Calculated properties

With PBE0-D3(BJ)//ωB97X-D3(BJ), we obtain for the gas-phase ion-pair dissociation e⁻ + SiH2FBr → SiH2F⁺ + Br⁻ + e⁻ (remark: not checked against measurements) a 0 K thermochemical threshold energy of 9.00 eV. Calculations on PdI(g) + e⁻ → Pd⁻(g) + I(g) with ωB97M-V//ωB97X-D3(BJ) (remark: not checked against measurements; includes a large, rough spin-orbit shift) yield a 0 K thermochemical threshold energy of 1.68 eV. Calculations on dissociative electron attachment to gas-phase CF3CHFCF3 yielding F⁻ and CF3CHFCF2 (parent molecule: 1,1,1,2,3,3,3-heptafluoropropane) with PBE0-D3(BJ)//ωB97X-D3(BJ) (remark: not checked against measurements) yield a 0 K thermochemical threshold energy of 1.90 eV. Calculations on dissociative ionization of gaseous HN3 by electron impact to give N2 + NH⁺ + 2 e⁻ (parent molecule: hydrazoic acid) with ωB97M-V//ωB97X-D3(BJ) (remark: a ground state's spin is unsure) yield a 0 K thermochemical threshold energy of 14.06 eV. With PBE0-D3(BJ)//ωB97X-D3(BJ), we obtain for the gas-phase dissociative electron attachment e⁻ + FeF2(CO)2 → FeF(CO)2⁻ + F (remark: not checked against measurements) a 0 K thermochemical threshold energy of 2.47 eV. With r²SCAN-D4//ωB97X-D3(BJ), we obtain for the gas-phase dissociative ionization e⁻ + GeMe2(NH2)2 → GeMe2(NH2) + NH2⁺ + 2 e⁻ (remark: not checked against measurements) a 0 K thermochemical threshold energy of 14.54 eV. With CCSD(T)//ωB97X-D3(BJ), we obtain for the gas-phase dissociative ionization e⁻ + InH2(NHMe) → InH(NHMe) + H⁺ + 2 e⁻ (remark: not checked against measurements) a 0 K thermochemical threshold energy of 16.67 eV. Calculations on dissociative electron ionisation of an isolated Hf(GeH3)Cl3 molecule giving neutral Hf(GeH3)Cl2, Cl⁺ and 2 outgoing electrons with ωB97M-V//ωB97X-D3(BJ) (remark: not checked against measurements) yield a 0 K thermochemical threshold energy of 18.40 eV. With CCSD(T)//ωB97X-D3(BJ), we obtain for the gas-phase dissociative electron attachment e⁻ + SiMe2Et → SiMe2 + C2H5⁻ (remark: not checked against measurements) a 0 K thermochemical threshold energy of 2.71 eV. With r²SCAN-D4//ωB97X-D3(BJ), we obtain for the gas-phase dissociative ionization e⁻ + tBuBr → tBu + Br⁺ + 2 e⁻ (parent molecule: tert-butyl bromide) a 0 K thermochemical threshold energy of 14.58 eV. Calculations on the gas-phase dissociative ionization e⁻ + SiCl2Br → SiClBr⁺ + Cl + 2 e⁻ with ωB97M-V//ωB97X-D3(BJ) (remark: not checked against measurements) yield a 0 K thermochemical threshold energy of 12.17 eV. Calculations on the gas-phase ion-pair formation e⁻ + SnHBr3 → SnBr3⁺ + H⁻ + e⁻ with r²SCAN-D4//ωB97X-D3(BJ) (remark: not checked against measurements) yield a 0 K thermochemical threshold energy of 10.31 eV. With ωB97M-V//ωB97X-D3(BJ), we obtain for the gas-phase dissociative electron attachment e⁻ + Hacnac → CH3C(O)CHC(CH3)NH⁻ + CH3 (parent molecule: 4-methylamino-3-penten-2-one) (remark: not checked against measurements) a 0 K thermochemical threshold energy of 1.03 eV. With PBE0-D3(BJ)//ωB97X-D3(BJ), we obtain for the gas-phase dissociative ionization e⁻ + SiMe2(iPr) → SiMe(iPr)⁺ + CH3 + 2 e⁻ (remark: not checked against measurements) a 0 K thermochemical threshold energy of 10.12 eV. Calculations on the gas-phase dissociative electron attachment e⁻ + GaMe2(SiH3) → GaMe2 + SiH3⁻ with r²SCAN-D4//ωB97X-D3(BJ) (remark: not checked against measurements) yield a 0 K thermochemical threshold energy of 1.51 eV. With ωB97M-V//ωB97X-D3(BJ), we obtain for the gas-phase dissociative ionization e⁻ + Ru(CO)3(tBu-dad) → Ru(CO)3 + tBu-dad⁺ + 2 e⁻ (tBu-dad: 1,4-di-tert-butyl-1,4-diazabutadiene) (remark: not checked against measurements) a 0 K thermochemical threshold energy of 10.78 eV.